crystal, symmetry, functional, mean atomic volume [Å3/atom]
orthorhombic Cs2TaBr2Cl2I2, "Fmmm, #69", r²SCAN, 37.6